Computed values

## ZrTaNb4N6 [P3m1], neutral Nb vacancy (site 3 of 4), 48-atom cell
HSE12s results
electronic DOS in a window of about ±0.4 eV centered on the Fermi energy: 0.220 states/eV per atom

## Mo3Ru2Ni [P-6m2]
MACE-MPA-0 (machine-learned potential) results
mean atomic volume: 14.4 A^3/atom

## Sr2TiTaO6 [Fm-3m, No. 225], Sc at the Sr position (Sc_{Sr}), sublattice concentration 1/8
DFT (PBEsol) results
remark: doubtful: the cell's symmetry or starting geometry may have kept it from a lower structure
substitutional energy: 3.02 eV

## Cs3Rb2I5, (100) film, about 8 Å thick ({211} on the underlying cubic axes), with Na for the outermost Cs
DFT-LDA results
calculated minimum direct band gap: 3.592 eV